## amorphous In-Ga-O with In:Ga = 1:2, O atom (bonded to 3 In and 1 Ga; to 2 In and 1 Ga without the defect; 3.14 Å from the defect) at interstitial H (charge -1; as a hydroxyl; nearest metals Ga at 2.5 Å, Ga at 2.5 Å, Ga at 2.5 Å, Ga at 2.6 Å and In at 2.8 Å)
r2SCAN meta-GGA results
remark: such values missed their lab check; a learned potential made the glass; metals trap two of the electrons, and in HSE06 such forms are almost never as stable as charge +1; includes a lasting rearrangement of the glass
NQCC C_Q for ¹⁷O: -1.23 MHz
asymmetry parameter of the nuclear quadrupole interaction: 0.54

## interstitial F near the interface of HfO2/SiO2 on Si(001) (model 2), 0.2 Å into the amorphous SiO2 from interface 3, the second interface of SiO2 with HfO2, bonded to 1 Hf at charge -1
TASK results
remark: one site in one model; shallow levels aren't counted
stable charge state throughout the Si band gap: -1 e